With r2SCAN+D3(BJ)-ATM, we obtain for a neutral Li interstitial (Liᵢ) in Ta₂Sn₃Se₁₀ (P3̄m1) (45-atom cell, from the pure elements) an E_f of -1.57 eV. With PET-OMat-S (machine-learned potential), we obtain for a neutral Pd vacancy (V_Pd) in CaPd₂Sn (Pmmn) (32-atom cell, from the pure elements) an E_f of 0.99 eV. Calculations on a neutral P vacancy (site 4 of 6) in In5GaP6 (Cm) (36-atom cell, from the pure elements) with r2SCAN meta-GGA yield an E_f of 3.09 eV. With DFT-LDA, we obtain for a neutral Pt vacancy (V_Pt) in Mo₅Pt₄ (I4/mmm) (27-atom cell, Mo-rich) (remark: doubtful: it includes the strain energy of another functional's geometry) an E_f of 3.12 eV.